Calculated properties

Crystal  System  Theory  Remark  Result
clean W(110) surface  inhibitor layer of N,N-dimethylaniline (bound by PhNMe2 → C8H10N* + ½ H2), 1.48 nm² surface unit cell  optB88-vdW//r2SCAN+rVV10  r2SCAN+rVV10 missed its lab check on layers' densities and losses  saturation coverage (until sites run out or further molecules gain over 2.0 eV less than the first) 2.0 molecules per nm²
bare noncrystalline Al$_2$O$_3$  inhibitor layer of (dimethylamino)trimethylsilane (bound by SiMe3(NMe2) → SiC4H12N* + CH3*), 1.11 nm² surface unit cell  optB88-vdW//r2SCAN+rVV10  r2SCAN+rVV10 missed its lab check on layers' densities and losses; one more molecule would fit; one patch of a glass that a learned potential made  saturation coverage (until sites run out or further molecules gain over 0.9 eV less than the first) 0.9 molecules per nm²
bare Mo(110)  inhibitor layer of hexanethiol (bound by HexSH → C6H13* + S* + ½ H2), 1.54 nm² cell  optB88-vdW//r2SCAN+rVV10  r2SCAN+rVV10 missed its lab check on layers' densities and losses; the first product reacted further; this form may be reached only by further steps  saturation coverage (until sites run out or further molecules gain over 1.6 eV less than the first) 3.3 molecules per nm²
a-SiO$_2$ (4.1 OH/nm²)  inhibitor layer of 3-hexyne (bound by hexyne + H* → C6H11*), 1.45 nm² surface unit cell  optB88-vdW//r2SCAN+rVV10  r2SCAN+rVV10 missed its lab check on layers' densities and losses; one patch of a glass that a learned potential made; the slab has a lower form; this layer may not form  saturation coverage (until sites run out or further molecules gain over 0.7 eV less than the first) 3.4 molecules per nm²
clean Ru(0001) surface  inhibitor layer of dichlorodimethylsilane (bound by SiMe2Cl2 → SiC2H5Cl2* + ½ H2), 1.57 nm² surface unit cell  r2SCAN+rVV10  this method missed its lab check on layers' densities and losses; a denser layer of further products may form; a molecule has in effect broken  saturation coverage (until sites run out or further molecules gain over 0.6 eV less than the first) 2.5 molecules per nm²
clean Co(0001) surface  inhibitor layer of acetylacetone (enol) (bound by Hacac → C5H7O2* + ½ H2), 1.47 nm² surface unit cell  RPBE//r2SCAN+rVV10  r2SCAN+rVV10 missed its lab check on layers' densities and losses  saturation coverage (until sites run out or further molecules gain over 0.9 eV less than the first) 2.0 molecules per nm²
hydroxylated m-ZrO$_2$(-111) with 4.5 bridging OH/nm²  inhibitor layer of butylphosphonic acid (bound by BuPO3H2 + OH* → PC4H10O3* + H2O), 1.33 nm² surface unit cell  HSE06-D3(BJ)//r2SCAN+rVV10  r2SCAN+rVV10 missed its lab check on layers' densities and losses  saturation coverage (until sites run out or further molecules gain over 1.0 eV less than the first) 4.5 molecules per nm²
bare (100) face of TiN  inhibitor layer of benzotriazole (bound by benzotriazole → C6H4N3* + ½ H2), 1.78 nm² surface unit cell  r2SCAN+rVV10  this method missed its lab check on layers' densities and losses; its electronic state is in doubt  saturation coverage (until sites run out or further molecules gain over 1.3 eV less than the first) 5.0 molecules per nm²
a-HfO$_2$ (6.7 OH/nm²)  inhibitor layer of trimethylamine (bound by NMe3 → NMe3*), 1.19 nm² surface unit cell  optB88-vdW//r2SCAN+rVV10  r2SCAN+rVV10 missed its lab check on layers' densities and losses; one more molecule would fit; one patch of a glass that a learned potential made; this layer may not form  saturation coverage (until sites run out or further molecules gain over 0.5 eV less than the first) 2.5 molecules per nm²
amorphous Si3N4 with 4.3 NH2 and 4.3 NH per nm²  inhibitor layer of pivalic acid (bound by tBuCOOH + NH2* → C5H9O2* + NH3), 1.16 nm² cell  ωB97M-V//r2SCAN+rVV10  r2SCAN+rVV10 missed its lab check on layers' densities and losses; one patch of a glass that a learned potential made; the slab has a lower form  saturation coverage (until sites run out or further molecules gain over 0.6 eV less than the first) 3.4 molecules per nm²
clean Cu(111) surface  inhibitor layer of thiophene (bound by thiophene → C4H3S* + ½ H2), 1.48 nm² surface unit cell  rev-vdW-DF2//r2SCAN+rVV10  r2SCAN+rVV10 missed its lab check on layers' densities and losses; the full layer is unfavourable at 200 °C and 100 Pa  saturation coverage (until sites run out or further molecules gain over 0.5 eV less than the first) 4.7 molecules per nm²
a-Ta$_2$O$_5$ (4.7 OH/nm²)  inhibitor layer of trimethoxy(propyl)silane (bound by Si(nPr)(OMe)3 + H* → SiC5H13O2* + CH4O), 1.27 nm² surface unit cell  rev-vdW-DF2//r2SCAN+rVV10  r2SCAN+rVV10 missed its lab check on layers' densities and losses; one patch of a glass that a learned potential made; the slab has a lower form  saturation coverage (until sites run out or further molecules gain over 0.5 eV less than the first) 1.6 molecules per nm²
Si0.5Ge0.5(100)-(2×1), with one H on each dimer atom  inhibitor layer of aniline (bound by aniline → C6H6N* + H*, opening a bond of the surface), 1.22 nm² cell  HSE06-D3(BJ)//r2SCAN+rVV10  r2SCAN+rVV10 missed its lab check on layers' densities and losses; this layer may not form  saturation coverage (until sites run out or further molecules gain over 0.5 eV less than the first) 3.3 molecules per nm²
clean Pt(111) surface  inhibitor layer of butanethiol (bound by BuSH → C4H9S* + ½ H2), 1.67 nm² surface unit cell  r2SCAN+rVV10  this method missed its lab check on layers' densities and losses  saturation coverage (until sites run out or further molecules gain over 1.7 eV less than the first) 5.4 molecules per nm²
clean (010) surface of orthorhombic NiSi (Pnma, b < a and b < c)  inhibitor layer of (dimethylamino)trimethylsilane (bound by SiMe3(NMe2) → SiC5H14N* + ½ H2), 1.13 nm² surface unit cell  rev-vdW-DF2//r2SCAN+rVV10  r2SCAN+rVV10 missed its lab check on layers' densities and losses; another form might fill its gaps; the full layer is bonded otherwise than a lone molecule; the slab has a lower form  saturation coverage (until sites run out or further molecules gain over 0.5 eV less than the first) 0.9 molecules per nm²